Compound, System, Functional, Remark, 0 K thermochemical threshold energy [eV]
gas-phase EI fragmentation pathway CuCl(OH2) + e⁻ → [CuCl]⁺ + H2O + 2e⁻, -, r2SCAN-D4//ωB97X-D3(BJ), not checked against measurements, 11.17
dissociative electron capture by gaseous PtI4 to give PtI3 + I⁻, -, PBE0-D3(BJ)//ωB97X-D3(BJ), not checked against measurements, -1.72
electron-impact ion-pair formation from gas-phase Pd(OAc)2 yielding Pd(OAc)⁺ and OAc⁻, -, B2GP-PLYP-D3(BJ)//ωB97X-D3(BJ), not checked against measurements, 8.78
gas-phase dissociative ionization e⁻ + SiPhF2 → SiPhF⁺ + F + 2 e⁻, -, r2SCAN-D4//ωB97X-D3(BJ), not checked against measurements, 13.37
gas-phase ion-pair formation e⁻ + TaCl(OEt) → Ta(OEt)⁺ + Cl⁻ + e⁻, -, PBE0-D3(BJ)//ωB97X-D3(BJ), not checked against measurements; a ground state's spin is unsure, 8.14
gas-phase ion-pair formation e⁻ + GeH(NMe2) → Ge(NMe2)⁺ + H⁻ + e⁻, -, CCSD(T)//ωB97X-D3(BJ), not checked against measurements, 8.69
gas-phase dissociative ionization e⁻ + MoCp2(OMe)2 → MoCp(OMe)2 + Cp⁺ + 2 e⁻, -, ωB97M-V//ωB97X-D3(BJ), not checked against measurements, 10.54
gas-phase ion-pair formation e⁻ + LaCl2(NHMe) → LaCl2⁻ + NHMe⁺ (rearranged) + e⁻, -, CCSD(T)//ωB97X-D3(BJ), not checked against measurements, 8.48
gas-phase dissociative ionization e⁻ + BMe2(OAc) → BMe2⁺ + OAc + 2 e⁻, -, PBE0-D3(BJ)//ωB97X-D3(BJ), not checked against measurements, 11.55
the gas-phase dissociative ionization e⁻ + TaCl5(NCMe) → TaCl5⁺ + MeCN + 2 e⁻, NCMe: acetonitrile, ωB97M-V//ωB97X-D3(BJ), not checked against measurements, 11.15
Mo(OAc)2⁻ + OAc channel of dissociative attachment to Mo(OAc)3 in the gas phase, -, r2SCAN-D4//ωB97X-D3(BJ), not checked against measurements; a ground state's spin is unsure, 3.63
gas-phase dissociative ionization e⁻ + GaCl2(SMe) → GaCl2⁺ + SMe + 2 e⁻, -, ωB97M-V//ωB97X-D3(BJ), not checked against measurements, 11.37
the gas-phase dissociative ionization e⁻ + Si(NMe2)(OMe) → Si(OMe) + NMe2⁺ + 2 e⁻, -, B2GP-PLYP-D3(BJ)//ωB97X-D3(BJ), "not checked against measurements; a ground state's spin is unsure; the ion is taken intact, though it has a lower isomer", 12.76
dissociative attachment process e + WOCl2 → Cl + WOCl⁻ in the gas phase, -, B2GP-PLYP-D3(BJ)//ωB97X-D3(BJ), not checked against measurements; a ground state's spin is unsure, 2.85
the gas-phase dissociative electron attachment e⁻ + SnH2(AsH3) → SnH(AsH3) + H⁻, -, CCSD(T)//ωB97X-D3(BJ), not checked against measurements, 1.96
gas-phase dissociative electron attachment e⁻ + GeMe3(SiMe3) → GeMe3 + SiMe3⁻, -, B2GP-PLYP-D3(BJ)//ωB97X-D3(BJ), not checked against measurements, 2.50
gas-phase dissociative ionization e⁻ + Hf(CH2tBu)Cl3 → HfCl3⁺ + CH2tBu + 2 e⁻, -, r2SCAN-D4//ωB97X-D3(BJ), not checked against measurements, 10.84
dissociative electron capture by gaseous Si2H5Cl to give SiH3SiHCl + H⁻, parent molecule: chlorodisilane, PBE0-D3(BJ)//ωB97X-D3(BJ), not checked against measurements, 2.97
gas-phase dissociative electron attachment e⁻ + SiCl(OMe)3 → SiCl(OMe)2 + OCH3⁻, -, ωB97M-V//ωB97X-D3(BJ), not checked against measurements, 3.80
gas-phase EI fragmentation ZrOBr2 + e⁻ → [ZrOBr]⁺ + Br + 2e⁻, -, B2GP-PLYP-D3(BJ)//ωB97X-D3(BJ), not checked against measurements, 11.57
gas-phase dissociative electron attachment e⁻ + Nb(NtBu)Br → NbBr⁻ + NtBu, -, ωB97M-V//ωB97X-D3(BJ), not checked against measurements; a ground state's spin is unsure, 4.19
gas-phase dissociative ionization e⁻ + NEtMe → CH3NCHCH3⁺ + H + 2 e⁻, parent molecule: ethylmethylaminyl radical, ωB97M-V//ωB97X-D3(BJ), not checked against measurements, 9.94
gas-phase dissociative electron attachment e⁻ + tBuNHNH2 → tBu⁻ + N2H3, parent molecule: tert-butylhydrazine, PBE0-D3(BJ)//ωB97X-D3(BJ), not checked against measurements, 2.73
gas-phase dissociative ionization e⁻ + B(vinyl)3 → B(vinyl)2⁺ + C2H3 + 2 e⁻, -, r2SCAN-D4//ωB97X-D3(BJ), not checked against measurements, 10.63